DD-r2SCAN gives rhodium on the gallium site in monoclinic gallium(III) oxide (on the Ga site with 6 O neighbours at a mean 2.00 Å, net spin 1 μB at charge +1 and 0 μB at charge 0) (remark: such barriers missed their lab check, and real ones can be far lower) a classical electron trapping barrier from configuration-coordinate potential energy curves, defect charge +1 before capture of 2.10 eV and a Marcus barrier for conduction-band electron capture by the +1 charge state of 2.21 eV.
HISS predicts that a defect pair of the vanadium interstitial and substitutional gold in silicon (net spin 2 μB at charge 0 and 3 μB at charge -1) (remark: from an extrapolated curve; such barriers missed their lab check, and real ones can be far lower) has a classical h⁺ capture barrier (CCD curve crossing, q_initial = -1) of 1.34 eV.
DD-r2SCAN predicts that tantalum on the hafnium site in HZO in Pc, No. 7 (net spin 2 μB at charge -1 and 1 μB at charge -2) (remark: one charge is never the lowest (negative U); from an extrapolated curve; such barriers missed their lab check, and real ones can be far lower) has a classical electron trapping barrier from configuration-coordinate potential energy curves, defect charge -1 before capture of 0.33 eV and a Marcus barrier for conduction-band electron capture by the -1 charge state of 0.17 eV.
r²SCAN gives carbon on the oxygen site in magnesia (net spin 1 μB at charge +3 and 2 μB at charge +2, in a metastable form at charge +2) (remark: it has rearranged away from the named sites; one charge is never the lowest (negative U); a lower electronic state was found; from an extrapolated curve; such barriers missed their lab check, and real ones can be far lower) a classical electron trapping barrier from configuration-coordinate potential energy curves, defect charge +3 before capture of 0.19 eV.
DD-r2SCAN gives ruthenium on the titanium site in tetragonal STO (net spin 1 μB at charge -1 and 0 μB at charge -2) (remark: the carrier changes its orbital on the way; depends on the cell's size; may include a distortion of the host itself; from an extrapolated curve; such barriers missed their lab check, and real ones can be far lower) a classical h⁺ capture barrier (CCD curve crossing, q_initial = -2) of 2.26 eV.
HISS predicts that Al on Hf's site next to a vacancy of O in monoclinic HfO2 in P21/c (on the O site with 3 Hf neighbours at a mean 2.08 Å, net spin 1 μB at charge 0 and 0 μB at charge -1, in a metastable form at charge -1) (remark: such barriers missed their lab check, and real ones can be far lower) has a classical electron trapping barrier from configuration-coordinate potential energy curves, defect charge 0 before capture of 0.00 eV and a Marcus barrier for conduction-band electron capture by the 0 charge state of 0.00 eV.
DD-r2SCAN gives iron on the silicon site in sinoite (disilicon dinitride oxide) (net spin 3 μB at charge +1 and 4 μB at charge 0) (remark: the spin is unsure; from an extrapolated curve; such barriers missed their lab check, and real ones can be far lower) a classical h⁺ capture barrier (CCD curve crossing, q_initial = 0) of 0.01 eV.
HISS predicts that Al on Si's site next to interstitial F in 4H-SiC in P63mc (on the hexagonal site of Si, net spin 1 μB at charge -1 and 0 μB at charge -2) (remark: one charge is never the lowest (negative U); the pair isn't bound at some charges; such barriers missed their lab check, and real ones can be far lower) has a classical electron trapping barrier from configuration-coordinate potential energy curves, defect charge -1 before capture of 0.14 eV, a Marcus barrier for conduction-band electron capture by the -1 charge state of 0.31 eV and a Marcus hole-capture barrier, q = -2 of 0.03 eV.